Compound  Space group  System  Theory  Remark  Result
CoMnNi$_{2}$  Pmmm  -1.6% biaxial strain in the (001) plane  MEAM (force field)  not the ground state  energy relative to the unstrained cell 5.929 meV/atom; mean in-plane stress, positive in tension -5.276 GPa
Y2GeSiO7  Cm  +1% biaxial strain in the (010) plane  DFT (PBE)  -  energy relative to the unstrained cell 1.698 meV/atom; mean in-plane stress, positive in tension 2.089 GPa
Hf$_{2}$O$_{8}$TiV  Cm  +1.2% biaxial strain in the (001) plane  DFT (PBEsol)  doubtful  energy relative to the unstrained cell 2.876 meV/atom
silver  Fm$\bar{3}$m  +1.5% uniaxial strain along [110]  DFT (PBEsol)  doubtful  energy relative to the unstrained cell -0.067 meV/atom
α-BeCl2  Ibam  -1% biaxial strain in the (100) plane  MACE-MPA-0+D3(BJ) (machine-learned potential)  -  energy relative to the unstrained cell 0.681 meV/atom; mean in-plane stress, positive in tension -0.494 GPa
C$_{2}$GeSn$_{3}$  P6$_{3}$mc  -1.5% biaxial strain in the (0001) plane  PET-OMat-S (machine-learned potential)  -  energy relative to the unstrained cell 1.831 meV/atom; mean in-plane stress, positive in tension -0.295 GPa
w-aluminum nitride  -  +2.4% biaxial strain in the (11-20) plane, other dimensions held  DFT (PBEsol)  -  energy relative to the unstrained cell 16.97 meV/atom; mean in-plane stress, positive in tension 10.55 GPa
open-framework silicon (Si24)  -  -2.25% biaxial strain in the (001) plane  PET-OMat-S (machine-learned potential)  -  energy relative to the unstrained cell 12.96 meV/atom; mean in-plane stress, positive in tension -4.253 GPa
Ba$_{4}$BiSb  I4mm  -3% biaxial strain in the (001) plane, other dimensions held  DFT (PBEsol)  -  energy relative to the unstrained cell 13.26 meV/atom; mean in-plane stress, positive in tension -1.719 GPa
InN$_{2}$Sc  R$\bar{3}$m  -1.5% uniaxial strain along [0001]  PET-MAD-S 1.6 (machine-learned potential)  -  energy relative to the unstrained cell 2.722 meV/atom; uniaxial stress, positive in tension -4.969 GPa
AsCo$_{6}$P  C2  -1.5% biaxial strain in the (010) plane, other dimensions held  PET-OMat-S (machine-learned potential)  -  energy relative to the unstrained cell 6.812 meV/atom; mean in-plane stress, positive in tension -6.722 GPa
γ-NOTa  -  -0.8% biaxial strain in the (001) plane  PET-OMAD-S (machine-learned potential)  -  energy relative to the unstrained cell 2.578 meV/atom; mean in-plane stress, positive in tension -3.903 GPa
As$_{4}$Ga$_{3}$In  Amm2  +4.5% biaxial strain in the (001) plane  GFN1-xTB (tight binding)  -  energy relative to the unstrained cell 20.69 meV/atom; mean in-plane stress, positive in tension 2.870 GPa
NbO$_{8}$Ti$_{2}$W  Cm  +1% biaxial strain in the (001) plane  CHGNet 0.3.0 (machine-learned potential)  -  energy relative to the unstrained cell 1.644 meV/atom; mean in-plane stress, positive in tension 1.924 GPa
BiSb$_{3}$SeTe$_{5}$  Cm  -2% biaxial strain in the (001) plane  PET-MAD-S 1.6+D3(BJ) (machine-learned potential)  -  energy relative to the unstrained cell 5.464 meV/atom; mean in-plane stress, positive in tension -1.401 GPa
Cd$_{5}$Te$_{6}$Zn  P3m1  +2.25% biaxial strain in the (11-20) plane, other dimensions held  DFT-LDA  doubtful  energy relative to the unstrained cell 9.721 meV/atom
Al$_{5}$Cu$_{2}$IrNi$_{2}$  Cm  -2% biaxial strain in the (001) plane  PET-OMat-S (machine-learned potential)  -  energy relative to the unstrained cell 9.376 meV/atom; mean in-plane stress, positive in tension -5.538 GPa
GeRu  Pm$\bar{3}$m  +2.4% uniaxial strain along [001], other dimensions held  PET-OMat-S (machine-learned potential)  -  energy relative to the unstrained cell 8.931 meV/atom; uniaxial stress, positive in tension 8.227 GPa
silicon carbide  P3m1  +3.38% shear strain between [0001] and [1-100]  DFT (PBEsol)  -  energy relative to the unstrained cell 5.921 meV/atom; shear stress 5.443 GPa
layered perovskite MoO$_{4}$Sr$_{2}$  I4/mmm  +2.4% uniaxial strain along [100], other dimensions held  PET-OMat-S (machine-learned potential)  -  energy relative to the unstrained cell 2.722 meV/atom; uniaxial stress, positive in tension 2.478 GPa
LiS$_{2}$Sc  R$\bar{3}$m  -3% biaxial strain in the (0001) plane  PBE+D3(BJ)-ATM  -  energy relative to the unstrained cell 16.31 meV/atom; mean in-plane stress, positive in tension -5.305 GPa
In2Ga5As7  R3m  +2% biaxial strain in the (0001) plane, other dimensions held  DFT-LDA  -  energy relative to the unstrained cell 9.276 meV/atom; mean in-plane stress, positive in tension 2.978 GPa
SSe$_{2}$Sn$_{6}$Te$_{3}$  C2/m  +1% biaxial strain in the (001) plane  PET-OMAD-S (machine-learned potential)  -  energy relative to the unstrained cell 0.996 meV/atom; mean in-plane stress, positive in tension 0.518 GPa
TaTi4C5  I4/mmm  +1.6% biaxial strain in the (100) plane, other dimensions held  PET-MAD-S 1.6 (machine-learned potential)  -  energy relative to the unstrained cell 9.595 meV/atom; mean in-plane stress, positive in tension 8.992 GPa